Compound  Symmetry  System  Method  Density of states within about 0.4 eV of the Fermi energy [states/eV per atom]
Zr4NiGa  P4/mcc  at 6 GPa  r²SCAN  1.094